Computed values

Crystal  Case  Functional  Remark  Result
amorphous SiO2 with 4.1 OH per nm²  reaction O-H* + Co(iPr-amd)2 → O-Co(iPr-amd)* + HiPr-amd (Co(iPr-amd)2 = bis(N,N'-diisopropylacetamidinato)cobalt), 1.45 nm² cell  rev-vdW-DF2//r2SCAN+rVV10  not checked against measurements; its electronic state is in doubt; one patch of a glass that a learned potential made; the slab has a lower form  ΔE, separated reactants → separated products -0.37 eV
amorphous HfO2 with 6.7 F per nm²  reaction MoOCl4 → MoOCl3* + Cl* (with one of the surface's O pulled off it and onto the Mo in the product's settled form), 1.19 nm² cell  HSE06-D3(BJ)//r2SCAN+rVV10  not checked against measurements; one patch of a glass that a learned potential made; the slab has a lower form  reaction energy before product desorption, relative to the separated reactants, with the surface annealed -2.25 eV
TiN(111), with a full layer of NH in the places of the next N  reaction MoF6 → MoF5* + F*, 0.93 nm² cell  rev-vdW-DF2//r2SCAN+rVV10  not checked against measurements  reaction energy before product desorption, relative to the separated reactants, with the surface annealed -0.87 eV
bare Cu(111)  reaction C12H28NSi* → CH2* + C11H26NSi* at a full inhibitor layer of (dimethylamino)dimethyl(octyl)silane (bound by SiMe2(nOct)(NMe2) → SiC12H28N* + ½ H2; 1.3 per nm²), 1.48 nm² cell  optB88-vdW//r2SCAN+rVV10  r2SCAN+rVV10 missed its lab check on layers' densities and losses; counts from a higher form of the layer; the products may lie far above their lowest places  energy of reaction to the adsorbed products 1.60 eV
bare Ru(0001) slab  reaction RuO4 → RuO4* (between the inhibitors) at a full inhibitor layer of 1-hexyne (bound by BuCCH → C6H9* + ½ H2; 6.3 per nm²), less one molecule per cell,, 1.57 nm² cell  optB88-vdW//r2SCAN+rVV10  not checked against measurements  reaction energy to the adsorbed products, relative to the separated reactants -1.90 eV
bare W(110) slab  reaction AlCl3 → AlCl3* (between the inhibitors) at a full inhibitor layer of butanethiol (bound by BuSH → C4H9S* + ½ H2; 6.1 per nm²), less one molecule per cell,, 1.48 nm² cell  optB88-vdW//r2SCAN+rVV10  not checked against measurements; the inhibitors move aside, over an unknown barrier; the reference layer relaxed to a lower form  reaction energy to the adsorbed products, relative to the separated reactants -1.83 eV